Calculated properties

LiNiGa2 (space group Fm-3m); r2SCAN+rVV10; net magnetization: 0.00 μ_B/atom
10^16.75 cm⁻³ P-doped ZnTe from growth at 1000 °C and anion share 0.2; r2SCAN; decimal logarithm of the hole number density per cubic centimetre: 18.08; log10 of the compensating charge concentration in cm⁻³: 12.93; μ − μ_sat: -1.54 eV
LaLuTe3 (space group Fddd); HSE06 hybrid DFT; calculated direct gap E_g^dir: 1.26 eV
CaLuAu2 (space group Fm-3m), (111) slab; r2SCAN meta-GGA; specific surface energy: 0.93 J/m2